Simulation summary

formula & space group & case & method & remark & mean nearest-neighbour distance [Å] & slab thickness between the outermost nuclei [Å] & shortest interatomic distance [Å] \\
\hline
sodium chloride(110) slab & - & 11.9 Å film & DFT (PBEsol) & - & 2.738 & 9.979 & 2.694 \\
ZrTiS4 & P21/m & (010) surface, 7.3 Å film & DFT (PBEsol) & - & 2.315 & 6.874 & 2.204 \\
galena (PbS) & Fm-3m & (001) surface, 8.8 Å film & DFT (PBEsol) & - & 2.854 & 5.735 & 2.841 \\
Mo2W5(110) slab & C2/m, monoclinic & 8.6 Å film & DFT (PBEsol) & - & 2.608 & 7.619 & 2.503 \\
alpha-PbF2 & Pnma & (010) surface, 9.6 Å film & DFT (PBEsol) & - & 2.364 & 7.619 & 2.266 \\
C4Si3Ti(11-20) slab & P3m1, trigonal & 7.8 Å film & DFT (PBEsol) & - & 1.852 & 6.694 & 1.778 \\
AgAsBiI(11-20) slab & R3m, rhombohedral & 10.4 Å film & DFT (PBE) & doubtful: the cells may differ in a second way, such as a distortion that only some of them made, so their differences needn't come from the stated change & 2.722 & 11.57 & 2.493 \\
AlCrMnSb(001) slab & P21, monoclinic & 5.0 Å film & DFT (PBE) & - & 2.635 & 3.920 & 2.621 \\